RuRh2Pd (P4/mmm) was studied in optB88-vdW (remark: doubtful: it includes the strain energy of another functional's geometry), where its formation energy from the elements equals 0.03 eV/atom.
Within PBEsol, Au9HfMnTa (I4/mmm) is found to have a formation energy from the elements of 0.01 eV/atom.